Calculated properties

With r²SCAN, we obtain for Co3Pt2 intermetallic (space group Fdd2, #43) a d ln μ/d ln V of the magnetic moment μ of 0.36 and an inverse volume compressibility of 217 GPa.
Calculations on the strontium palladium rhodium oxide SrPd3Rh4O12 (space group Im-3, #204) with r²SCAN yield a d ln μ/d ln V of the magnetic moment μ of 0.83 and an inverse volume compressibility of 230 GPa.
Calculations on Mn2TiSe6 (space group C2/m) with r2SCAN+rVV10 yield a d ln μ/d ln V of the magnetic moment μ of 0.34 and an inverse volume compressibility of 28.5 GPa.
With r²SCAN, we obtain for V5W2Mo intermetallic (space group I4/mmm, #139) a d ln μ/d ln V of the magnetic moment μ of 24.6 and an inverse volume compressibility of 215 GPa.
Calculations on HoCoSi (space group Pnma) with r²SCAN (remark: 4f moments left out) yield a d ln μ/d ln V of the magnetic moment μ of 4.08 and an inverse volume compressibility of 99.4 GPa.
With r²SCAN, we obtain for Co3Ru intermetallic (space group I4/mmm, #139) a d ln μ/d ln V of the magnetic moment μ of 0.81 and an inverse volume compressibility of 210 GPa.
Calculations on copper(II) aluminate spinel with r²SCAN yield a d ln μ/d ln V of the magnetic moment μ of 0.09 and an inverse volume compressibility of 207 GPa.
With r²SCAN, we obtain for HfCrP (space group Pnma) a d ln μ/d ln V of the magnetic moment μ of 1.78 and an inverse volume compressibility of 158 GPa.
With r²SCAN, we obtain for ZrCoIr intermetallic (space group Imma, #74) a d ln μ/d ln V of the magnetic moment μ of 1.23 and an inverse volume compressibility of 208 GPa.
Calculations on the silver nickel rhodium oxide Ag2NiRhO4 (space group P2/m, #10) with r2SCAN+U yield a d ln μ/d ln V of the magnetic moment μ of 0.78 and an inverse volume compressibility of 141 GPa.
With r²SCAN, we obtain for La12Co5Zn intermetallic (space group Immm, #71) a d ln μ/d ln V of the magnetic moment μ of 2.03 and an inverse volume compressibility of 40.7 GPa.
Calculations on Zr4CrBi2 intermetallic (space group I4/mcm, #140) with r²SCAN yield a d ln μ/d ln V of the magnetic moment μ of 0.99 and an inverse volume compressibility of 71.4 GPa.
Calculations on Sc4HfAl5 (space group P4/mmm) with r²SCAN yield a d ln μ/d ln V of the magnetic moment μ of 1.12 and an inverse volume compressibility of 87.6 GPa.
Calculations on ZrV(PO4)2 (space group C2/m, #12) with r2SCAN+U yield a d ln μ/d ln V of the magnetic moment μ of 0.12 and an inverse volume compressibility of 83.1 GPa.
Calculations on the manganese titanium telluride Mn2TiTe6 (space group C2/m, #12) with r2SCAN+rVV10 yield a d ln μ/d ln V of the magnetic moment μ of 0.39 and an inverse volume compressibility of 27.0 GPa.
Calculations on HfTa2Se4S2 (space group Pm, #6) with r2SCAN+rVV10 yield a d ln μ/d ln V of the magnetic moment μ of 0.62 and an inverse volume compressibility of 33.9 GPa.
With r²SCAN, we obtain for SrSc5In3 intermetallic (space group P6_3/mcm, #193) a d ln μ/d ln V of the magnetic moment μ of 0.31 and an inverse volume compressibility of 57.2 GPa.
With r²SCAN, we obtain for ZrTi2Ga2 (space group P4/mbm) a d ln μ/d ln V of the magnetic moment μ of 3.80 and an inverse volume compressibility of 112 GPa.
Calculations on TaNiAl intermetallic (space group Amm2, #38) with r²SCAN yield a d ln μ/d ln V of the magnetic moment μ of 4.63 and an inverse volume compressibility of 193 GPa.
Calculations on the chromium iron boride CrFeB3 (space group Cmcm, #63) with r²SCAN yield a d ln μ/d ln V of the magnetic moment μ of 2.10 and an inverse volume compressibility of 240 GPa.
Calculations on Sc3Pd2 (space group P4/mmm) with r²SCAN yield a d ln μ/d ln V of the magnetic moment μ of -0.48 and an inverse volume compressibility of 95.3 GPa.
With r²SCAN, we obtain for EuRh2Ge2 (space group I4/mmm) a d ln μ/d ln V of the magnetic moment μ of 0.02 and an inverse volume compressibility of 105 GPa.
Calculations on EuNiIn4 intermetallic (space group Cmcm, #63) with r²SCAN yield a d ln μ/d ln V of the magnetic moment μ of 0.03 and an inverse volume compressibility of 61.4 GPa.
With r2SCAN+rVV10, we obtain for Sr8SnBi5 intermetallic (space group I-4, #82) a d ln μ/d ln V of the magnetic moment μ of 1.39 and an inverse volume compressibility of 31.0 GPa.